First-principles data

4H-carborundum, Re-for-Si substitution (Re$_\text{Si}$), 4H polytype, charge +2, spin 1/2, on the quasi-cubic site of Si, about C1 symmetry, nucleus: C with 3 Si at 1.92 to 1.94 Å and 1 Re at 1.94 Å, 1.94 Å from the atom with the most spin; HSE06 hybrid DFT; smallest-magnitude principal value of the ¹³C hyperfine tensor: -6.57 MHz; ¹³C hyperfine principal value A$_{2}$ (intermediate in magnitude): -16.2 MHz; ¹³C hyperfine principal value A$_{zz}$ (largest in magnitude): -19.2 MHz; core-polarization correction to the ¹³C Fermi-contact hyperfine coupling: -0.29 MHz